amorphous indium-gallium oxide (1:2 In:Ga), Ga atom (neighbours O at 1.81, 1.85 and 1.87 Å; H at 1.59 Å; nearest metal In at 3.35 Å; 1.59 Å from the defect) at an O vacancy holding one H (charge -1; as H on metal; the missing O was bonded to 3 Ga; nearest metals Ga at 1.6 Å, Ga at 2.1 Å, Ga at 2.9 Å, In at 3.1 Å and In at 3.4 Å) / r2SCAN ΔSCF (remark: not checked against measurements; a learned potential made the glass; metals trap two of the electrons, and in HSE06 such forms are almost never as stable as charge +1; includes a lasting rearrangement of the glass; without the cell's charged background, about 0.2 eV higher per unit of positive charge) / ΔBE(Ga 2p) relative to the Ga mean in the defect-free film: -0.18 eV
α-cristobalite SiO2(101) surface with 4.9 single silanol groups per nm², band of the rock of CH3 bonded to N (mixed with the antisymmetric deformation of CH3 bonded to N; Si-N stretch of N bonded to two C and Si; the highest in wavenumber of 4 such; one mode per cell) at the reacting site after the step O-H* + SiMe2(NMe2)2 → O-SiMe(NMe2)2* + CH4, cell area 1.6 nm² / r2SCAN+rVV10 (remark: such values missed their lab check in r2SCAN+rVV10; the product may have lower forms) / harmonic vibrational frequency: 1326 cm⁻¹ / harmonic frequency ω of the deuterated analog (D for H): 1256 cm⁻¹
the reaction Al(EtCp)Cl* → Al(EtCp)* + Cl* on Al-terminated NiAl(100) / rev-vdW-DF2 (remark: this method puts whole depositions too far uphill; an adsorbate's ring lies on the surface, and has nearly left its metal) / surface reaction energy ΔE, each adsorbate in its own cell: -0.11 eV
gas-phase protolysis Ru(acac)2(CO)2 + H2O2 → Ru(acac)(OOH)(CO)2 + Hacac, Hacac: acetylacetone (enol), acac: acetylacetonate / transition-state theory with Eckart tunneling on ωB97M-V//ωB97X-D3(BJ) (remark: this method missed its lab check on rates; part of the path wasn't followed, so the barrier may be higher) / log10(k_∞/cm³ molecule⁻¹ s⁻¹) at 100 °C: -20.5 / log10(k_∞/cm³ molecule⁻¹ s⁻¹) at 200 °C: -18.0 / log10(k_∞/cm³ molecule⁻¹ s⁻¹) at 300 °C: -17.0 / log10(k_∞/cm³ molecule⁻¹ s⁻¹) at 400 °C: -16.5